Q: What does DFT-r2SCAN give for NaPb2NdTi4O12 (Pm) (remark: 4f levels left out)?
A: The computed E_g is 2.48 eV.

Q: What does r2SCAN+rVV10 give for Sr3GeO (R-3)?
A: The density is 4.14 g/cm³, the energy relative to competing phases is 293 meV/atom, the cohesive energy (E_coh) is 3.89 eV atom⁻¹ and the density of states at the Fermi level is 0.61 per eV per atom.

Q: What does DFT-r2SCAN give for the (210) surface of Fe3Pd (Fm-3m)?
A: The specific surface energy is 2.18 J m⁻².

Q: What does DFT-HSE06 give for CaHfTa2O8 (C2/c)?
A: The mean atomic volume is 12.4 Å3/atom.